Computed values

[r²SCAN, harmonic] Sc2CoCuSn2 [P-4m2]: root-mean-square displacement of Sn along one axis at 298 K by r2SCAN = 0.0741 Å